Calculated properties

Na3MgNbO5 [P-1]
functional: r2SCAN
crystal density: 3.90 g/cc
energy relative to competing phases: 35 meV per atom

Pd2Mn2Rb3F12 [Pmm2, No. 25]
functional: r²SCAN+U
crystal density: 4.56 g/cc

InF3 [R-3c]
functional: r2SCAN
crystal density: 4.82 g/cc
cohesive energy per atom: 4.06 eV atom⁻¹
experiment: density = 4.39 g/cm³ (hexagonal, 298 K), cohesive energy = 4.31 eV per atom (heats of formation)

cubic perovskite CaCsBr3 [Pm-3m, No. 221]
functional: r²SCAN+rVV10
crystal density: 3.79 g/cc
energy relative to competing phases: -14 meV per atom
cohesive energy per atom: 3.74 eV atom⁻¹
experiment: CaCsBr3 (Pm-3m): density = 3.72 g/cm³ (Eu2+-doped)